Simulation summary

Within SevenNet-l3i5+D3(BJ) (machine-learned potential), TeP2O6F2 (P-3) is found to have a formation energy per atom of -1.98 eV per atom.
Within DFT-LDA, TiNbZn4 (F-43m) (-4.5% biaxial strain in the (001) plane) is found to have a density of states N(E) averaged over approximately EF ± 0.2 eV of 0.998 states/eV per atom.
Within GW (G0W0@r2SCAN), ruthenium tetroxide (C2/c) (+2% biaxial strain in (001), no Poisson relaxation) is found to have a calculated electronic band gap of 5.00 eV.
Within PET-OMat-S (machine-learned potential), MoRu12 (Im-3) ((001) plane strained biaxially by +0.75%) is found to have an atomic volume of 14.6 Å^3/atom.
Ge3SeTe2 (Immm) was studied in evGW@r2SCAN (remark: doubtful: the gap is so narrow that the bands may be crossed or inverted), where its calculated minimum direct band gap equals 0.106 eV.
NaNCO (R3m) (+2.4% biaxial strain in the (0001) plane, other dimensions held) was studied in GGA-PBEsol, where its static k value equals 4.7.
Ru2Mn (P-3m1) was studied in GGA-PBEsol (remark: not the ground state), where its total magnetic moment per atom equals 0.87 μB per atom.
Within DFT-LDA, platinum pernitride (Pa-3) ((001) plane strained biaxially by +0.8%) is found to have a strain energy per atom of 3.198 meV/atom and a mean in-plane stress σ∥ (positive = tensile) of 6.949 GPa.
TiMnPtAl (F-43m) was studied in rSCAN, where its directional harmonic mean hole mass ⟨1/mh*⟩⁻¹ equals 0.447 m0.
Within GGA-PBEsol, Ta4Nb7 (P-1) (9 GPa) is found to have a density of states N(E) averaged over approximately EF ± 0.4 eV of 1.340 states/eV per atom.
Mg2Al2MnS6 (C2/m) was studied in PET-OMat-S (machine-learned potential), where its atomic volume equals 18.3 Å^3/atom.
CaCuGa6 (P4/mmm) (5 GPa) was studied in r²SCAN, where its density of states N(E) averaged over approximately EF ± 0.2 eV equals 0.212 states/eV per atom.